Computed values

Within DFT-PBEsol, Fe4AlGaO8 (iron aluminum gallium oxide) (space group #216) (remark: doubtful) is found to have a density of states within about 0.4 eV of the Fermi energy of 0.399 states/eV per atom and a spin polarisation near the Fermi level of -81.31 %.
Within PBEsol+D3, InBAs2 (space group #115) is found to have a density of states within about 0.4 eV of the Fermi energy of 0.091 states/eV per atom.
Within DFT-r2SCAN, HfNb2VO8 (hafnium niobium vanadium oxide) (space group #10) is found to have a density of states within about 0.4 eV of the Fermi energy of 0.256 states/eV per atom, a spin polarisation near the Fermi level of 80.31 % and a maximum atom-resolved spin moment of 2.023 Bohr magnetons.
A neutral Be vacancy defect (site 1 of 3) in Be3Cu intermetallic (space group #12) (24 atoms per supercell) was studied in PBE+D3(BJ), where its density of states within about 0.4 eV of the Fermi energy equals 0.165 states/eV per atom.
Within DFT-PBEsol, Ta replacing Ti in TiWSi4 (titanium tungsten silicide) (space group #22) (1/6 substitution) is found to have a density of states within about 0.4 eV of the Fermi energy of 0.354 states/eV per atom.
A neutral O interstitial in LaB6 (space group Pm-3m) (28-atom cell) was studied in SCAN, where its density of states within about 0.4 eV of the Fermi energy equals 0.134 states/eV per atom.
Within LAK, Cd6S4TeSe (space group #8) is found to have a density of states within about 0.4 eV of the Fermi energy of 0.052 states/eV per atom.
ZrHfSe3Te (space group #11) was studied in optB88-vdW, where its density of states within about 0.4 eV of the Fermi energy equals 0.181 states/eV per atom.
Within DFT-r2SCAN, a neutral native Hf interstitial in HfPtBi intermetallic (space group #107) (27 atoms per supercell) is found to have a density of states within about 0.4 eV of the Fermi energy of 0.582 states/eV per atom.
Within DFT-r2SCAN, rocksalt ZrC (space group #225) is found to have a density of states within about 0.4 eV of the Fermi energy of 0.142 states/eV per atom.
TiIrO4 (titanium iridium oxide) (space group #65) was studied in DFT-PBE, where its density of states within about 0.4 eV of the Fermi energy equals 0.383 states/eV per atom.
Ti2CN (space group #166) was studied in DFT (LDA), where its density of states within about 0.4 eV of the Fermi energy equals 0.320 states/eV per atom.